First-principles data

[r2SCAN+rVV10] SiH3N(CH3)2/Ir(111) (clean surface), coverage 0.98 per nm², reacted: split into SiC2H6N (on Ir) and 3 × H (on Ir), 3 Si-H bonds opened: total Bader charge on the initial adsorbate atoms = 1.36 e, ΔΦ = -1.32 eV
[PBEsol + dilute-defect thermodynamics] rhodium silicide (RhSi) [Pnma, #62], Rh(Si) center (remark: not checked against measurements): effective defect formation energy in the stoichiometric compound at low temperature = 3.09 eV
[ωB97M-V//ωB97X-D3(BJ)] gaseous SnMe⁻, triplet, anion of: methyltin (remark: the singlet is spin-contaminated, so the true gap is probably about twice this): singlet energy relative to the triplet (without ZPE) = 0.18 eV
[PBEsol on HSE06 geometries] zinc-blende SiGe, Cu(Si) center, an ordered alloy, charge -2, spin 1/2, about Cs symmetry, nucleus: Si with 4 Ge at 2.41 Å, 2.41 Å from the atom with the most spin, mean of 2 alike: site spin magnetisation (Voronoi-cell integration) = 0.031 electrons
[RPBE//r2SCAN+rVV10] (100) HfF₄ surface, ligand transfer F* + Hhfac → hfac* + HF, which hands hfac to a top Hf atom (originally bonded to 6 F), in-plane supercell area: 1.52 nm2 (remark: not checked against measurements): adsorption energy of the reactant in the initial state, negative when bound = 0.32 eV, energy of the separated products relative to the separated reactants = 0.52 eV, ΔE_rxn (separated reactants → adsorbed products, before desorption) = 0.66 eV, desorption energy of the product molecule = -0.14 eV
[DFT (r2SCAN)] Ru [P63/mmc], Ti-C pair (Ti on Ru's site and interstitial C), 96-site supercell, 3.34 Å apart, sharing 3 host neighbours, C beside 6 Ru (remark: not checked against measurements): E_b (positive if bound) = 0.164 eV
[PBEsol + non-self-consistent spin-orbit coupling on rescaled r2SCAN geometries] rhodium aluminide (RhAl) [Pm3̄m, #221], freestanding (110) thin film (t = 0.63 nm), 3 ML thick: density of states at the Fermi level = 0.489 states/(eV atom)
[PBE0-D3(BJ)/SMD//B3LYP-D4] Si(NHSiH₃)(NH₂)₂-NHSiH₃ + H₃PO₄ reaction in water (Si–N bond breaking, silicon nitride cluster model), 3 additional explicit H₂O, etchant at 1 mol L⁻¹, associative reaction path (remark: this method missed its lab check; the change with temperature is unreliable; probably overstates the barrier, as another protonated group would leave first; ωB97M-V's Si-N barriers are far below those from measured etch rates): log10 k (Eyring, per bond, k in s⁻¹, 80 °C, 1 M etchant) = 6.1, log10 k (Eyring, per bond, k in s⁻¹, 160 °C, 1 M etchant) = 7.1
[r2SCAN-D4//ωB97X-D3(BJ)] the gas-phase dissociative ionization e⁻ + SiPhCl2 → SiCl2 + Ph⁺ + 2 e⁻ (remark: not checked against measurements): thermodynamic threshold energy at 0 K = 10.79 eV
[HSE06 (relaxed in HSE06)] interstitial H in amorphous Ga-Zn oxide (Ga:Zn = 1:1), mean over sites, Fermi level at the conduction band minimum, against ½H2 (remark: a learned potential made the glass; not checked against measurements; some of its traps are shallow in r2SCAN, and may ionise in a larger cell): E^f (q = -1) = 0.32 eV
[DLPNO-CCSD(T)/CBS//B3LYP-D4 plus ωB97M-V/SMD solvation] aq. reaction producing H₂O + GeF₂(GeH₃)(OGeH₃) from H₂O₂ + GeF₂(GeH₃)₂, non-ionized species at 1 mol·L⁻¹ in pure water, solvent not modeled explicitly (remark: checked against only a few measurements): Δ_rG(25 °C) = -383.1 kJ/mol
[r2SCAN+rVV10] gaseous (di-sec-butylamino)silane (SiH3(NsBu2)), C atom (bonded to 3 H and C; C-C 1.53 Å; one of 2 alike), molecule in isolation: C–H bond length = 1.09 Å